Task: estimate the r2SCAN+rVV10 result for the (101) CuPS₃ surface in P4₂/mnm, No. 136.
Answer: ionization potential 5.52 eV

Q: What does r2SCAN give for Ca₅Si₂N₆ in C2/c, No. 15?
A: The net magnetization is 0.00 Bohr magnetons per atom.